DFT results

[LDA] TiSnSe4 in P3m1, +1.5% uniaxial strain along [0001]: lowest zone-centre optic mode frequency (negative when imaginary) = 17.91 cm⁻¹